DFT results

Crystal & Case & Functional & Remark & Binding energy offset of the gallium 2p3/2 photoemission peak from the substrate's own peak [eV] \\
\hline
bare β-Ga2O3(010) & surface Ga atom (bonded to H and 3 O; 0.2 Å above the adsorbate-free surface's top heavy atom) beside reacted SiH3(NiPr2) (split into C6H16NSi (on Ga and O) and H (on Ga)), coverage 0.73 per nm² & PBEsol ΔSCF on r2SCAN+rVV10 geometries & its lab check passed, but had no case like this; the surface is metastable, as it has a lower form; other products may be lower & -0.15 \\